Calculated properties

crystal & space group & case & theory & remark & mean density of states in a window of roughly ±0.4 eV centred on E$_{F}$ [states/eV per atom] \\
\hline
rock-salt TiN & Fm-3m & - & PBE+rVV10L & doubtful: the k-mesh, or the interpolation on it, may be too coarse & 0.416 \\
rhombohedral InMg$_{3}$Ca$_{2}$ & R$\bar{3}$m, #166 & Sn$_{\mathrm{Mg}}$ center, 1 in 12 & WC & - & 0.570 \\
pyrite-type nickel diarsenide & Pa$\bar{3}$, #205 & neutral V$_{\mathrm{Ni}}$ center, 24-atom cell & PBEsol & - & 0.430 \\
copper & - & Hf$_{\mathrm{Cu}}$ center, 1 in 27 & r2SCAN & - & 0.322 \\
InGa2AlSe6 & R3 & neutral Ga interstitial, 30-atom cell & PBEsol & - & 0.133 \\
hexagonal TiNbTaN$_{3}$ & P$\bar{6}$m2, #187 & - & PBE & - & 0.361 \\
Zn4ZrP2As2 & P4/mmm & - & PBE & - & 0.167 \\
orthorhombic Ir$_{2}$TiWO$_{8}$ & Immm, #71 & neutral V$_{\mathrm{O}}$ center (next to 1 Ir, 1 Ti and 1 W), 24-atom cell & PBEsol & - & 0.232 \\